{"formula": "CaRu2As2", "sg": "I4/mmm", "case": "Sn_As, 1 in 10", "xc": "mBEEF", "density of states N(E) averaged over approximately EF ± 0.4 eV [states/eV per atom]": 0.348}